ZnMgO₂ in Cm, +1.5% uniaxial strain along [100], other dimensions held by DFT-LDA -> directionally averaged hole effective mass (harmonic mean) 0.791 m_e, total energy per atom referenced to zero strain 1.576 meV atom⁻¹, uniaxial stress (tension positive) 2.900 GPa
InGaAl2N4 in Aem2 by PBE+D3(BJ) (remark: doubtful: it includes the strain energy of another functional's geometry) -> total-energy difference E − E(ordered Pmm2) -0.527 meV atom⁻¹